Computed values

formula  symmetry  case  functional  remark  result
reaction GeH2Br(g) → GeH2(g) + Br(g)  -  -  CCSD(T)//ωB97X-D3(BJ)  not checked against measurements  bond dissociation energy at 0 K 2.39 eV
layered hexagonal AlN alloyed with B (4.17% of the cation sublattice), flat layers imposed  -  εxx = εyy = +2% referred to the wurtzite phase's (0001) plane, one SQS realization, Al46B2N48  r²SCAN+rVV10  -  volume per cation site 18.67 Å³; c/a ratio 1.387; mean in-plane stress (positive if tensile) -17.2 GPa
amorphous In-Ga-Zn oxide (In:Ga:Zn = 1:4:1)  -  O atom (bonded to 1 In and 2 Ga; 3.39 Å from the defect) at interstitial H (charge +1; as a hydroxyl; nearest metals Ga at 2.4 Å, Ga at 2.5 Å, Ga at 2.6 Å, Ga at 2.6 Å and In at 2.7 Å)  LAK on r²SCAN geometries  such values missed their lab check; a learned potential made the glass; the sign means little, as η is near 1  quadrupole coupling C_Q of ¹⁷O 4.04 MHz
Cu  Fm-3m  randomly placed interstitial H atoms, 12.0 per 100 lattice sites  LDA on PBEsol geometries  -  density of states at the Fermi level 0.25 states/(eV atom)
amorphous Ga-Zn oxide (Ga:Zn = 2:1)  -  Zn atom (bonded to 4 O and 1 H; to 5 O without the defect; 1.81 Å from the defect) at interstitial H (charge -1; as H on metal; nearest metals Zn at 1.7 Å, Zn at 1.8 Å, Zn at 1.9 Å, Ga at 3.1 Å and Ga at 3.5 Å)  LAK on r²SCAN geometries  such values missed their lab check; a learned potential made the glass; usually not the lowest form at this charge; includes a lasting rearrangement of the glass  quadrupole coupling C_Q of ⁶⁷Zn -15.1 MHz
a-InGaZnO (In:Ga:Zn = 1:1:4) with one O atom replaced by N  -  O site with d(O–Ga) = 1.82 Å and d(O–Zn) = 1.90, 1.94 Å in the defect-free cell  HISS  a learned potential made the glass; not checked against measurements, and a related check on crystals missed; a single hole may be bound too weakly; one site in one model  effective correlation energy U 0.75 eV
ethylbenzene-covered Mo(321)  -  1.67 nm² cell, PhEt: ethylbenzene  RPBE//rev-vdW-DF2  not checked against measurements  mean adsorption energy per adsorbate (negative if bound) (0.6 per nm²) -0.94 eV; mean adsorption energy per adsorbate (negative if bound) (1.2 per nm²) -0.83 eV; mean adsorption energy per adsorbate (negative if bound) (1.8 per nm²) -0.80 eV; mean adsorption energy per adsorbate (negative if bound) (2.4 per nm²) -0.25 eV
intermediate complex in the ligand exchange TiCl4 + Al(CH3)3 → Ti(CH3)Cl3 + Al(CH3)2Cl in the gas phase  -  singlet state, old and new bonds both present  r²SCAN-D4//ωB97X-D3(BJ)  not checked against measurements  enthalpy at 298 K relative to the separated reactants -31.5 kJ/mol
In single atom + V_S(top) in free-standing 1H-MoS2 monolayer  -  -  HSE06+rVV10 on r²SCAN+rVV10 geometries  the same calculation in r2SCAN+rVV10 missed its lab check  binding energy (at its deepest site, against the free atom, positive if bound) 2.86 eV; energy relative to the free atom (at the transition state for passing through) 3.56 eV; energy relative to an adatom on the pristine sheet (at its deepest site) -1.37 eV; energy relative to an adatom on the pristine sheet (at the transition state for passing through) 5.05 eV
monoclinic (P21/c) ZrO2 with Y on 6.25% of the cation sites and compensating vacancies on 1.56% of the O sites  -  clamped to the polar phase's (001) plane at +3% biaxial strain, in its own lowest orientation, one quasi-random Zr30Y2O63 cell  LDA  not checked against measurements  energy relative to the polar Pca21 film -95.8 meV per formula unit
the reaction Ru(dmpd)2* → Ru(CH3C(CH)CHC(CH2)CH3)(dmpd)* + H* on Ru(0001) precovered with 5.0 H per nm²  -  1.59 nm² cell, dmpd: 2,4-dimethylpentadienyl  rev-vdW-DF2  this method missed its lab check on clean surfaces' barriers; the search may have missed a lower arrangement of the layer; the barrier may be too low, as DFT didn't follow the whole path; no saddle, as the path falls straight to the products; the top lies below the separated reactants or products  energy of the proposed path's top above the adsorbed reactant -0.04 eV
N vacancy in an O-enriched stack of amorphous Al2O3 between TaN(001) electrodes, 4.8 extra O per nm²  -  4.4 Å deep in the electrode from interface 1, site with 6 Ta nearest neighbours, areal density 8.0×10¹³ cm⁻²  HSE06  one site in one model; only its sign was checked against measurements  shift of the electron barrier (positive if the effective work function rises) 0.12 eV
free-standing (101) slab of tetragonal (P42/nmc) HfO2 with 5 cation layers  -  both surfaces with 2 × (2 F in place of one O) per 45 Å² cell each, indexed to a 3.6 Å × 3.6 Å × 5.2 Å cell  LDA on r²SCAN+rVV10 geometries  not checked against measurements; it may have no barrier to the lower form; only metastable  surface energy (mean of both faces, relative to the crystal and free HF and H2O at 0 K) -0.1 J/m2; energy relative to the bulk monoclinic (P21/c) phase and free HF and H2O at 0 K 85.6 meV per cation; energy change from the bare film (per O replaced by 2 F, taking up HF and giving off H2O, negative if favorable) -2.206 eV; magnitude of the difference between its faces' vacuum levels 0.02 eV
H interstitial in amorphous In-Ga-Zn-O (In:Ga:Zn = 1:1:2)  -  mean over 10 sites with 1 In + 1 Zn around the site, Fermi level at the conduction band minimum, against ½H2  HSE06  a learned potential made the glass; not checked against measurements  formation energy (charge -1, counting only the hydride at -1) 0.97 eV
Si(111) terminated with one H per outermost Si atom  -  etch step (*Si)3SiH + HBr(g) → (*Si)3SiBr + H2(g) (HBr replacing H), 1.15 nm² slab cell  transition-state theory on ωB97M-V//r²SCAN+rVV10  r2SCAN+rVV10 missed its lab check on barriers  log10 of the rate of crossing the barrier in s⁻¹ (from the gas at 1 Torr, per free site, 25 °C) -18.8; log10 of the rate of crossing the barrier in s⁻¹ (from the gas at 1 Torr, per free site, 250 °C) -9.4; log10 of the rate of crossing the barrier in s⁻¹ (from the gas at 1 Torr, per free site, 600 °C) -4.3; log10 of the rate constant of crossing the barrier in s⁻¹ (from the adsorbed state, 25 °C) -11.1
spinel CuCo2S4  -  cell and coordinates from the r²SCAN meta-GGA  LAK + Boltzmann transport with a constant mean free path  not checked against measurements  transverse orbital magnetoresistance Δρ/ρ (averaged over three axes, with field times mean free path at 100 T nm) 0.29 %; transverse orbital magnetoresistance Δρ/ρ (averaged over three axes, with field times mean free path at 1000 T nm) 8.3 %; longitudinal orbital magnetoresistance Δρ/ρ (averaged over three axes, with field times mean free path at 100 T nm) 0.17 %; longitudinal orbital magnetoresistance Δρ/ρ (averaged over three axes, with field times mean free path at 1000 T nm) 3.8 %
tetragonal (P42/nmc) ZrO2 with Y on 12.5% of the cation sites and compensating vacancies on 3.12% of the O sites  -  stress-free, one quasi-random Zr28Y4O62 cell  PBEsol  the same calculation in r2SCAN+rVV10 missed its lab check; a more distorted form of the stress-free polar phase is lower  energy relative to the polar Pca21 phase -49.0 meV per formula unit
clean Si(001)-2×1 terminated by a monolayer of Ge  -  reaction In (adatom) + Ge (top layer) → In (top layer) + Ge (adatom) (an adatom's exchange into the top layer), in-plane supercell area 2.36 nm²  HSE06-D3(BJ)//r²SCAN+rVV10  not checked against measurements  reaction energy 1.23 eV; reaction energy (to the product, at the best site found) 1.03 eV
incorporated water (one molecule, as H2O or two hydroxyls) in amorphous In-Ga-Zn-O with [In]:[Ga]:[Zn] = 2:1:1  -  at a site beside a void where it rests at charge 0 as two hydroxyls, with O bonded to Ga at 1.99 Å, In at 2.17 Å, In at 2.49 Å, and O bonded to In at 2.04 Å, In at 2.15 Å, Fermi level at the conduction band minimum, against water vapour  DD-PBE0  a learned potential made the glass; not checked against measurements, and a related check on crystals missed; without dispersion; one site in one model  formation energy (charge 0) -1.47 eV
additional zirconium atom in the amorphous Ta4N5 matrix  -  starting positions at the largest voids, after relaxation, mean over sites  RPBE on r²SCAN geometries  the same calculation in r2SCAN missed its lab check; a learned potential made the glass; other atoms move most in some hops; the glass settled further at some sites; some hops end in hardly any well; single hops understate the barrier to diffusion  barrier of the easiest single hop 1.80 eV; solution energy at the easiest hop's saddle (against bulk Zr) 0.82 eV
amorphous Ga-Zn oxide (Ga:Zn = 1:5)  -  Zn atom (neighbours O at 1.89, 1.95 and 2.01 Å; H at 1.64 Å; nearest metal Zn at 3.06 Å; 1.64 Å from the defect) at interstitial H (charge -1; as H on metal; nearest metals Zn at 1.6 Å, Zn at 1.8 Å, Zn at 1.9 Å, Zn at 3.3 Å and Zn at 3.4 Å)  LAK on r²SCAN geometries  such values missed their lab check; a learned potential made the glass; usually not the lowest form at this charge  quadrupole coupling C_Q of ⁶⁷Zn 16.1 MHz; field-gradient asymmetry η 0.79
the Σ3 (110)/(114)[1-10] asymmetric tilt grain boundary in rock-salt ZrN  -  -  RPBE  not checked against measurements  grain boundary energy 1.192 J/m²
ZrCoP  Pnma  r2SCAN structure, axes b < a < c  r²SCAN + spin-orbit coupling + Boltzmann transport with a constant mean free path  the same calculation in r2SCAN missed its lab check  ordinary weak-field Hall coefficient at 295 K (negative if electron-like) (field along a) -149 ×10⁻¹⁰ m³/C; ordinary weak-field Hall coefficient at 295 K (negative if electron-like) (field along b) 23.7 ×10⁻¹⁰ m³/C; ordinary weak-field Hall coefficient at 295 K (negative if electron-like) (field along c) 102 ×10⁻¹⁰ m³/C; ordinary weak-field Hall coefficient at 295 K (negative if electron-like) (averaged over directions) -7.77 ×10⁻¹⁰ m³/C
gas-phase reaction MoOF4 + Si(OH)(OSiH3)3 → MoO(OSi(OSiH3)3)F3 + HF  -  second reactant: a molecular model of a lone silanol; surface modeled: silica  transition-state theory with Eckart tunneling on PBE0-D3(BJ)//ωB97X-D3(BJ)  not checked against measurements  log10 of the rate constant in cm³ molecule⁻¹ s⁻¹ (100 °C, high-pressure limit) -17.7; log10 of the rate constant in cm³ molecule⁻¹ s⁻¹ (200 °C, high-pressure limit) -17.4; log10 of the rate constant in cm³ molecule⁻¹ s⁻¹ (300 °C, high-pressure limit) -17.3; log10 of the rate constant in cm³ molecule⁻¹ s⁻¹ (400 °C, high-pressure limit) -17.1
Al3Sc  Pm-3m, cubic  Ta on the Sc site  RPBE + defect scattering theory  not checked against measurements  residual resistivity in the dilute limit 5.76 μΩ cm per at.%
AlP  F-43m, cubic  perfect dislocation of 60° character, Burgers vector 1/2⟨110⟩, line along ⟨110⟩, glide plane (111), core structure: glide set, with a 5/7 ring and a single period, dipole array with cores 19 Å apart  dielectric-dependent r²SCAN hybrid on r²SCAN geometries  not checked against measurements  line energy (core and elastic parts, mean of the Al and P cores) 1.172 eV/Å
amorphous In-Ga-Zn-O (In:Ga:Zn = 1:3:6)  -  O atom (bonded to 4 Zn; 3.56 Å from the defect) at an O vacancy (charge +2; the missing O was bonded to 1 Ga and 3 Zn; nearest metals Zn at 2.1 Å, Ga at 2.3 Å, Zn at 2.5 Å, Zn at 2.6 Å and Zn at 3.1 Å)  HSE06 on r²SCAN geometries  such values missed their lab check; a learned potential made the glass; includes a lasting rearrangement of the glass  quadrupole coupling C_Q of ¹⁷O 2.33 MHz
clean RuAl(110)  -  C atom (bonded to 3 H and B, and to Ru of the surface; one of 2 alike) of intact adsorbed BMe3, coverage 1.00 × 10¹⁴ cm⁻²  r²SCAN ΔSCF on r²SCAN+rVV10 geometries  not checked against measurements  core-level C 1s binding-energy shift (relative to C bonded to 3 H and B in gaseous BMe3, after adding the adsorbate-free surface's work function) -1.51 eV; initial-state part of the C 1s shift (relative to C bonded to 3 H and B in gaseous BMe3, after adding the adsorbate-free surface's work function) 1.41 eV; final-state (screening) part of the C 1s shift (relative to C bonded to 3 H and B in gaseous BMe3, after adding the adsorbate-free surface's work function) -2.92 eV
gas-phase dissociative ionization e⁻ + SnH3(tBu) → SnH2(tBu)⁺ + H + 2 e⁻  -  -  B2GP-PLYP-D3(BJ)//ωB97X-D3(BJ)  not checked against measurements  thermochemical threshold energy at 0 K 9.92 eV
reaction IrO2Br(g) → IrOBr(g) + O(g)  -  -  ωB97M-V//ωB97X-D3(BJ)  not checked against measurements  bond dissociation energy at 0 K 4.71 eV
HfO2 in the tetragonal P42/nmc structure with Al replacing 6.25% of the cations, charge-balanced by vacancies on 1.56% of the O sites  -  in-plane lattice fixed to the polar phase's (111) plane at 0% biaxial strain, most stable orientation of this phase, one Hf30Al2O63 special quasirandom structure  PBEsol  the same calculation in r2SCAN+rVV10 missed its lab check; the tetragonal cell is distorted, and is tetragonal only on average  mean static permittivity (at fixed strain) 30.6; static permittivity normal to the film (at fixed strain, with its fourfold axis at about 55° to the film's normal) 31.4; lowest principal static permittivity (at fixed strain) 22.2; middle principal static permittivity (at fixed strain) 32.6; highest principal static permittivity (at fixed strain) 37.1
Cu_4 cluster adsorbed on Pt(111)  -  energetically best mounded or standing shape  r²SCAN+rVV10  the program warned about an electronic state  shortest Cu-Cu distance within the cluster 2.36 Å; shortest distance to a surface Pt atom 2.53 Å; net Bader charge on the cluster 0.84 e; net Hirshfeld spin moment on the cluster 0.0 μB; adhesion energy against the free cluster frozen in this shape (positive if bound) 8.84 eV